Simulation summary

crystal & symmetry & functional & average atomic basin volume of silver from Bader analysis [Å³] & average atomic basin volume of barium from Bader analysis [Å³] & average atomic basin volume of gallium from Bader analysis [Å³] & average atomic basin volume of sulfur from Bader analysis [Å³] \\
\hline
BaAg2GaS4 & I222 & r2SCAN & 20.7 & 25.2 & 12.0 & 26.3 \\